Na2O6SiTe [R3]
functional: r²SCAN
atomic volume: 11.4 Å^3/atom

ordered AgGaSe0.5S1.5 [C2], As replacing Se
functional: r2SCAN, against HSE06's band edges
E_C − E_D: 1.81 eV
defect acceptor level above the valence band edge: 1.06 eV
min(E_T − E_V, E_C − E_T) for the deepest defect level: 0.97 eV

Ag2MgSe4Si [Pc]
functional: HSE06
computed energy band gap: 2.36 eV

anti-NiAs-type NNb, Sr at infinite dilution
functional: r²SCAN
E_sol(Sr_Nb): 1.41 eV
solution energy of Sr on the Nb site at saturation: 2.95 eV
relaxation volume of Sr on the Nb site: 8.5 Å^3
Sr_Nb–vacancy binding energy: 0.55 eV

Sr2Rh2Zn [Immm]
functional: r²SCAN
incompressibility: 67 GPa

LuScSiO5 [C2/c], ion: Cu, by: interstitial, directions: 1
functional: a search for hops corrected in HSE06 (with a learned potential, which alone relaxed some or all structures)
HSE06 migration barrier of interstitial Cu along the lowest-energy path: 1.024 eV

2H-AsIn
functional: r2SCAN+rVV10
particle flatness (Wulff model): 1
average surface energy of the equilibrium crystal shape: 0.677 J/m2
experiment: AsIn (F-43m): surface energy 0.43 J/m² (single crystal, (110) face, indentation)

CuSb2Y [P4/nmm]
functional: r²SCAN
remark: another defect is cheaper
lowest E_f (antisite pair): 3.08 eV

In2Pt [Fm-3m]
functional: r²SCAN
magnetization M: 0.00 μB per atom

C2Hf3N [P-3m1], He interstitial
functional: r²SCAN
He binding energy (one added atom): -3.98 eV
volume change on inserting one He atom: 5.6 Å^3
change in total magnetic moment of the cell on adding one He atom: 0.00 μB

hexagonal ErInO3
functional: r²SCAN
theoretical density: 8.01 g/cm^3
energy relative to competing phases: 15 meV/atom

Fe2Ni5Ga [Cmmm]
functional: r²SCAN
incompressibility: 191 GPa

(20-25) La2Pt3Si surface [R-3m]
functional: r²SCAN
specific surface energy: 0.86 J/m2

Cd2Pd5Tl [I4/mmm], compare: mixture
functional: PBEsol
PBEsol equilibrium volume: 16.29 Å^3/atom
PBEsol formation energy: -0.328 eV/atom

(1-10) Fe9O10 surface [P-1]
functional: r2SCAN+U+rVV10
specific surface energy: 1.18 J/m2

(110) AlGeZr2 surface [Amm2]
functional: r²SCAN
specific surface energy: 1.69 J/m2

Bi2O7Si2 [C2/m]
functional: r2SCANh
heat of formation: -2.24 eV/atom

CCo6NZn2 [P4/mmm]
functional: r²SCAN
atomic volume: 10.3 Å^3/atom

alpha-NbO2 [I41/a], (110) surface
functional: r²SCAN
specific surface energy: 1.23 J/m2

Mg8MnIn7F40 [C2]
functional: r²SCAN
remark: the magnetic order is undecided
magnetization M: 0.07 μB per atom

wurtz-stannite Cu2HgS4Si
functional: an optimally tuned hybrid (PBE-based)
tuned short-range Hartree–Fock exchange fraction: 26.8 %
⟨r²⟩ − ⟨r⟩² of the Wannier function used for tuning: 0.63 Å²

(021) Lu2Mo3O12 surface [C2/c]
functional: r²SCAN
remark: perhaps lowered by a distortion
specific surface energy: 0.56 J/m2

Cr16Ta15NbO88 [R3m]
functional: r2SCAN+rVV10
atomic volume: 14.0 Å^3/atom

AlScTe3 [Cmc21]
functional: rev-vdW-DF2
theoretical density: 4.85 g/cm^3
energy relative to competing phases: 5 meV/atom